Calculated properties

At the DFT-HSE06 level, antisite P on the In sublattice complexed with Si on the In site in zinc-blende InP (q = +2, S = 1/2, approximate Cs symmetry) shows a total net spin on indium atoms of 0.09 electrons, a total net spin on phosphorus atoms of 0.86 electrons and a total net spin on silicon atoms of 0.05 electrons.